Computed values

When the SiH3-SiH3/OH⁻ etch reaction (silicon cluster model, Si-Si bond breaking, aqueous) (+1 explicit H2O, [etchant] = 1 M, associative route) is calculated with ωB97M-V/SMD//B3LYP-D4 (remark: this method missed its lab check; with so few waters the separated reactants lie too high, so the etchant seems too reactive), the Gibbs free energy of association of the separated reactants into the reactant complex at 25 °C is 26.5 kJ mol⁻¹, the Gibbs energy of activation Δ‡G for TS1 measured from the isolated reactants (formation of the Si-O bond, 25 °C) is 35.1 kJ mol⁻¹, the Gibbs energy change from the separated reactants to the first intermediate (adduct) at 25 °C is 10.2 kJ mol⁻¹, the relative Gibbs energy of TS2 (Si-Si cleavage, 25 °C, separated reactants = 0) is 19.8 kJ mol⁻¹, the ΔG of the second intermediate vs. separated reactants (bond broken, new group bound to the center, 25 °C) is -9.0 kJ mol⁻¹ and the G(TS3, H transfer) − G(isolated reactants) at 25 °C is -4.6 kJ mol⁻¹.

We ran HSE06 on r²SCAN geometries on an extra Au atom in amorphous HfO2 (mean over cells' lowest sites) (remark: not checked against measurements; a learned potential made the glass) and found that its (+3/+1) transition level above the valence band is 1.32 eV and its (+1/-1) transition level above the valence band is 3.32 eV.

When the wet-etch step in which aqueous H2PO4⁻ breaks the Si-O bond of Si(OH)2-O in a Si(OH)2O(SiH2O)2 ring model of strained SiO2 (microsolvated by 3 extra waters, 1 mol/L etchant, associative route) is calculated with ωB97M-V/SMD//B3LYP-D4 (remark: this method missed its lab check), the Gibbs free energy of association of the separated reactants into the reactant complex at 25 °C is 11.9 kJ mol⁻¹, the Gibbs energy of activation Δ‡G for TS1 measured from the isolated reactants (formation of the Si-O bond, 25 °C) is 36.8 kJ mol⁻¹, the G_rel of the intermediate (adduct, 25 °C, separated reactants as reference) is 30.3 kJ mol⁻¹, the Gibbs free energy of TS2 (Si–O bond cleavage with H transfer) relative to the separated reactants at 25 °C is 59.5 kJ mol⁻¹ and the Gibbs free energy of the product complex relative to the separated reactants at 25 °C is -4.0 kJ mol⁻¹.

We ran r²SCAN+rVV10//rev-vdW-DF2 on the surface dissociation step AlH(CH3)F* + * → Al(CH3)F* + H* on Al/Ru-terminated RuAl(110) (remark: the same calculation in rev-vdW-DF2 missed its lab check; the slab's lower magnetic state isn't used) and found that its activation barrier relative to the adsorbed reactant is 0.10 eV and its Ea,app (from the gas-phase reactant) is -3.03 eV.

We ran TASK on In-vacancy defect near the interface between Al2O3 and In0.5Ga0.5As(110) (7.0 Å into In0.5Ga0.5As from interface 2, lower (110) face of In0.5Ga0.5As against Al2O3, site bonded to 4 As) (remark: one site in one model; shallow levels aren't counted; the defect moves or rebonds away from this site) and found that its stable defect charge at EF − EV = 0, with EV that of In0.5Ga0.5As is 1 e and its stable charge q at the In0.5Ga0.5As conduction-band edge Fermi level position is -3 e.

We ran one-shot HSE06 on r²SCAN+rVV10 orbitals and geometries on an m-HfO2 (001) slab in vacuum (P21/c, 6 cation layers) (2×1, no adsorbates, 1 Be_Hf + 1 V_O / 53 Å², dopants in the outermost cation layer) (remark: not checked against measurements; the k-mesh can miss a band edge) and found that its depth of the valence band maximum below the vacuum level of the face near the dopants is 7.88 eV, its far-side ionization potential (IP) is 8.07 eV, its EA (surface nearest the dopants) is 2.58 eV, its far-side electron affinity is 2.78 eV and its calculated Eg (counting any surface states) is 5.3 eV.

We ran DFT (r2SCAN) on a Ga atom (bonded to 4 O; 3.63 Å from the defect) at an O vacancy (charge 0; the missing O was bonded to 2 In and 1 Zn; nearest metals In at 1.7 Å, In at 2.2 Å, Zn at 2.4 Å, In at 3.0 Å and In at 3.1 Å) in amorphous In-Ga-Zn-O (In:Ga:Zn = 2:1:3) (remark: not checked against measurements; a learned potential made the glass; with the core hole its sign may differ) and found that its initial-state ΔBE(Ga 1s) vs. the Ga mean in the defect-free film is 0.21 eV and its initial-state Ga 1s core-level binding energy shift relative to the same atom in the defect-free structure is -0.08 eV.

When rock salt ZnO with Li on 25% of the cation sites and Y on 25% of the cation sites (stress-free, one quasi-random Zn24Li12Y12O48 cell) is calculated with DFT (LDA) (remark: not checked against measurements), the a-axis lattice constant is 4.367 Å.